Simulation summary

CuF3 (C2/m, no. 12), shear strain of +3% between the [010] and [001] directions
functional: r²SCAN+D3(BJ)
mean nearest-neighbour (NN) spacing: 1.901 Å
d_min(F–first shell): 1.900 Å
d_max from F to its first coordination shell: 1.903 Å